Ca4ZnFe3Si8O24 (P2) by r2SCAN+U => heat of formation -2.94 eV/atom
Y2Bi2As2Se3 (P-3m1) by r2SCAN+D4 => heat of formation -1.01 eV/atom
Nb3VO8 (Cm) by r2SCAN+U => heat of formation -2.83 eV/atom
Pr3Pd6Sb5 (Pmmn) by r2SCAN => heat of formation -0.96 eV/atom
Sr2MgTeO6 (C2/m) by r2SCAN => heat of formation -2.55 eV/atom
Ba7Sb3O2 (I4/mmm) by r2SCAN => heat of formation -1.77 eV/atom
PtTl (P6/mmm) by r2SCAN => heat of formation -0.17 eV/atom
CdAl4Sb4S (I-4) by HSE06+D3 => heat of formation -0.25 eV/atom
ordered Ta0.5Nb1.5Se (P4mm) by r2SCAN => heat of formation -0.62 eV/atom
YbAgSn (P-6m2) by r2SCAN+rVV10 => heat of formation -0.61 eV/atom
Mg7CuZn16As16 (C2/m) by B3LYP => heat of formation -0.36 eV/atom
Fe4CoAl2 (R3m) by r2SCAN => heat of formation -0.21 eV/atom